Calculated properties

a single Sn adatom on bare Si(100), with buckled dimers (p(2×2)) by transition-state theory on r²SCAN+rVV10 (remark: this method missed its lab check on barriers; the search for paths was incomplete; probably depends on the cell's size; assumes that the spin changes freely along the path) → rate per path of hopping in the second easiest direction (25 °C) 72000 s⁻¹, rate per path of hopping in the second easiest direction (100 °C) 2.6e+06 s⁻¹, rate per path of hopping in the second easiest direction (250 °C) 1.6e+08 s⁻¹, rate per path of hopping in the second easiest direction (400 °C) 1.5e+09 s⁻¹
single Ti atom adsorbed on W(100) by transition-state theory on r²SCAN+rVV10 (remark: this method missed its lab check on barriers; the slab's magnetism may be an artefact) → rate per path of hopping in the second easiest direction (25 °C) 3.9e-09 s⁻¹, rate per path of hopping in the second easiest direction (100 °C) 6.5e-05 s⁻¹, rate per path of hopping in the second easiest direction (250 °C) 4.2 s⁻¹, rate per path of hopping in the second easiest direction (400 °C) 2000 s⁻¹